First-principles data

With RPBE on r²SCAN+rVV10 geometries, we obtain for one vanadium atom on an unsupported 1H-MoS2 monolayer with a pair of sulfur vacancies stacked directly above one another in the two faces (remark: not checked against measurements) an activation energy for penetration of the sheet from the site where it lands of 2.66 eV. With RPBE on r²SCAN+rVV10 geometries, we obtain for one Al atom on free-standing monolayer 1H-MoTe2 with two Te vacancies, one in each face and as close as they can be (remark: not checked against measurements; may not be converged; a trap on the path costs more to leave; leaving the opening costs more) an activation energy for penetration of the sheet from the site where it lands of 0.31 eV. Calculations on one cadmium atom on an unsupported 1H-WSe2 monolayer with a pair of selenium vacancies stacked directly above one another in the two faces with RPBE on r²SCAN+rVV10 geometries (remark: not checked against measurements) yield an activation energy for penetration of the sheet from the site where it lands of 3.78 eV. With HSE06+rVV10 on r²SCAN+rVV10 geometries, we obtain for one Ni atom on free-standing monolayer h-BN with a four-atom hole (one N and its three neighbours) whose 6 rim atoms each carry one H (remark: not checked against measurements; a trap on the path costs more to leave) an activation energy for penetration of the sheet from the site where it lands of 0.88 eV. Calculations on Al adatom on a free-standing 1H-WSe2 monolayer containing a single top-layer Se vacancy with rev-vdW-DF2 on r²SCAN+rVV10 geometries (remark: not checked against measurements; assumes that the spin changes freely) yield an activation energy for passing through the sheet from above, starting from the landing site of 3.17 eV and a ΔE‡ for upward passage through the sheet, relative to the landing site on the lower face of 2.31 eV. Calculations on single Cr atom on freestanding pristine graphene with rev-vdW-DF2 on r²SCAN+rVV10 geometries (remark: not checked against measurements; assumes that the spin changes freely) yield an activation energy for penetration of the sheet from the site where it lands of 7.14 eV. With r²SCAN+rVV10, we obtain for one Ti atom on a free-standing graphene membrane with a H-terminated nanopore made by removing one six-membered ring, with 6 rim atoms bearing one H each (remark: not checked against measurements) an activation energy for penetration of the sheet from the site where it lands of 1.04 eV. With r²SCAN+rVV10, we obtain for individual Au atom on a free-standing 1H-MoSe2 membrane with a single-atom Mo vacancy (remark: not checked against measurements; leaving the opening costs more) an activation energy for penetration of the sheet from the site where it lands of 0.01 eV. With RPBE on r²SCAN+rVV10 geometries, we obtain for a lone Sb atom on free-standing graphene with a six-atom hole made by deleting a single ring (remark: not checked against measurements; the saddle is unconfirmed; leaving the opening costs more) an activation energy for penetration of the sheet from the site where it lands of 0.14 eV. With r²SCAN+rVV10 on rev-vdW-DF2 geometries, we obtain for V adatom on a free-standing 1H-TaS2 monolayer containing a single top-layer S vacancy (remark: not checked against measurements; noisy, as this method makes the sheet falsely magnetic) an activation energy for passing through the sheet from above, starting from the landing site of 2.26 eV and a ΔE‡ for upward passage through the sheet, relative to the landing site on the lower face of 2.37 eV. With rev-vdW-DF2 on r²SCAN+rVV10 geometries, we obtain for Al adatom on a free-standing 1H-MoSe2 monolayer containing a single top-layer Se vacancy (remark: not checked against measurements; assumes that the spin changes freely) an activation energy for passing through the sheet from above, starting from the landing site of 2.88 eV and a ΔE‡ for upward passage through the sheet, relative to the landing site on the lower face of 2.05 eV. Calculations on one Pt atom on free-standing monolayer 1T-PtS2 with one S vacancy in the upper face with RPBE on r²SCAN+rVV10 geometries (remark: not checked against measurements) yield an activation energy for passing through the sheet from above, starting from the landing site of 3.72 eV and a ΔE‡ for upward passage through the sheet, relative to the landing site on the lower face of 2.17 eV. Calculations on one Pb atom on free-standing monolayer 1T-PtS2 with two S vacancies, one in each face and as close as they can be with RPBE on r²SCAN+rVV10 geometries (remark: not checked against measurements; the empty opening is metastable) yield an activation energy for penetration of the sheet from the site where it lands of 2.28 eV. With rev-vdW-DF2, we obtain for one Mo atom on free-standing monolayer 1H-NbS2 with two S vacancies, one in each face and as close as they can be (remark: not checked against measurements) an activation energy for penetration of the sheet from the site where it lands of 2.01 eV. Calculations on single Mo atom on suspended single-layer 1T-HfSe2 with one V_Se in the top face with rev-vdW-DF2 on r²SCAN+rVV10 geometries (remark: not checked against measurements) yield an activation energy for passing through the sheet from above, starting from the landing site of 1.27 eV and a ΔE‡ for upward passage through the sheet, relative to the landing site on the lower face of 1.50 eV. With RPBE on rev-vdW-DF2 geometries, we obtain for single Zr atom on freestanding pristine monolayer TaS2 in the 1H phase (remark: not checked against measurements) an activation energy for penetration of the sheet from the site where it lands of 3.93 eV. With RPBE on r²SCAN+rVV10 geometries, we obtain for one gold atom on an unsupported hexagonal BN monolayer with a 21.8° tilt boundary of five- and seven-membered rings, with N-N bonds (remark: not checked against measurements) an activation energy for passing through the sheet from above, starting from the landing site of 3.66 eV and a ΔE‡ for upward passage through the sheet, relative to the landing site on the lower face of 3.81 eV. With rev-vdW-DF2, we obtain for single Li atom on freestanding pristine monolayer NbS2 in the 1H phase (remark: not checked against measurements) an activation energy for penetration of the sheet from the site where it lands of 4.21 eV. Calculations on isolated Mg atom on substrate-free 1T-PtSe2 single layer with a cross-layer Se vacancy pair on nearest-neighbour top and bottom sites with r²SCAN+rVV10 (remark: not checked against measurements; leaving the opening costs more) yield an activation energy for penetration of the sheet from the site where it lands of 0.98 eV. With r²SCAN+rVV10, we obtain for Bi single atom on pristine 1T-phase HfSe2 monolayer, free-standing (remark: not checked against measurements; may not be converged; assumes that the spin changes freely) an activation energy for penetration of the sheet from the site where it lands of 3.27 eV. Calculations on one Zn atom on free-standing monolayer h-BN with a single N vacancy with RPBE on r²SCAN+rVV10 geometries (remark: not checked against measurements) yield an activation energy for passing through the sheet from above, starting from the landing site of 3.71 eV and a ΔE‡ for upward passage through the sheet, relative to the landing site on the lower face of 3.71 eV. With RPBE on r²SCAN+rVV10 geometries, we obtain for free-standing h-BN monolayer with one B vacancy, the 3 atoms bordering it swapped for O, plus one Cs adatom (remark: not checked against measurements) an activation energy for penetration of the sheet from the site where it lands of 6.78 eV. With r²SCAN+rVV10, we obtain for an isolated Pb atom on suspended graphene with a 555-777 reconstructed double vacancy (remark: not checked against measurements) an activation energy for penetration of the sheet from the site where it lands of 8.55 eV. With r²SCAN+rVV10 on rev-vdW-DF2 geometries, we obtain for W adatom on a free-standing 1H-NbS2 monolayer containing a single top-layer S vacancy (remark: not checked against measurements; a trap on the path costs more to leave; from below, a trap on the path costs more to leave; noisy, as this method makes the sheet falsely magnetic) an activation energy for passing through the sheet from above, starting from the landing site of 1.23 eV and a ΔE‡ for upward passage through the sheet, relative to the landing site on the lower face of 1.26 eV.